Simulation summary

optB88-vdW//rev-vdW-DF2 predicts that SiH3SiHSiH3 adsorbed on Si-terminated CoSi2(111) precovered with 1.3 iPr-amd per nm² (1.49 nm² cell, iPr-amd: N,N'-diisopropylacetamidinate) (remark: the same calculation in rev-vdW-DF2 missed its lab check on clean surfaces; an adsorbed state may be short-lived; a bond is so stretched that an adsorbate may be little more than its pieces; the clean surface was searched harder than the layer; the clean surface's cell may differ in width) has an E_ads − E_ads(clean surface), positive if weaker of 0.51 eV. RPBE//rev-vdW-DF2 predicts that the Ni(CO)4 adsorbate on the NiAl(110) slab with mixed Al–Ni termination and a pre-existing adlayer of 5.3 CH3 units per nm² (0.94 nm² surface supercell) (remark: the same calculation in rev-vdW-DF2 missed its lab check on clean surfaces) has an E_ads − E_ads(clean surface), positive if weaker of 0.61 eV. RPBE//rev-vdW-DF2 predicts that AlH(CH3)2 adsorbed on Al-terminated RuAl(100) precovered with 2.5 acac per nm² (1.61 nm² cell, acac: acetylacetonate) (remark: the same calculation in rev-vdW-DF2 missed its lab check on clean surfaces; the clean surface's cell may differ in width) has an E_ads − E_ads(clean surface), positive if weaker of 0.80 eV. RPBE//rev-vdW-DF2 gives Al atom adsorbed on Mo(110) at an Al precoverage of 14.3 nm⁻² (1.75 nm² surface supercell) (remark: the same calculation in rev-vdW-DF2 missed its lab check on clean surfaces; the clean surface's cell may differ in width) an E_ads − E_ads(clean surface), positive if weaker of 0.39 eV. optB88-vdW//rev-vdW-DF2 predicts that HI adsorbed at Ru(0001) with 3.1 nm⁻² of pre-adsorbed Me-amd (1.59 nm² cell, Me-amd: N,N'-dimethylacetamidinate) (remark: the same calculation in rev-vdW-DF2 missed its lab check on clean surfaces; an adsorbed state may be short-lived; the clean surface's cell may differ in width; it binds differently on the clean surface) has an E_ads − E_ads(clean surface), positive if weaker of 0.39 eV. RPBE//rev-vdW-DF2 predicts that Si2H6 adsorbed on Si-terminated Mo3Si(110) precovered with 17.7 F per nm² (1.35 nm² cell) (remark: the same calculation in rev-vdW-DF2 missed its lab check on clean surfaces; the surface itself rearranges; it may split as it lands; an adsorbate has partly split; it binds differently on the clean surface) has an E_ads − E_ads(clean surface), positive if weaker of 0.95 eV. RPBE//rev-vdW-DF2 predicts that SiH2CH3 adsorbed on Ni/Si-terminated NiSi(111) precovered with 1.9 (EtCp) per nm² (1.54 nm² cell) (remark: the same calculation in rev-vdW-DF2 missed its lab check on clean surfaces; the clean surface's cell may differ in width) has an E_ads − E_ads(clean surface), positive if weaker of 0.09 eV. rev-vdW-DF2 gives Rh(CH2CHCH2)3 on H-precovered Rh(111) (5.1 H/nm²) (1.57 nm² surface supercell) (remark: this method missed its lab check on clean surfaces; it may split as it lands) an E_ads − E_ads(clean surface), positive if weaker of 0.07 eV.